At the PET-OMat-S (machine-learned potential) level, ZrRhPtIn (space group I-4m2) shows a lowest optical-branch frequency at the BZ center (negative for an imaginary mode) of 111.1 cm⁻¹.
At the r2SCAN level, hexagonal Ga2S3 ((0001) in-plane biaxial strain of -2%) shows a strain energy of 4.551 meV atom⁻¹ and a mean in-plane normal stress in the tension-positive convention of -1.778 GPa.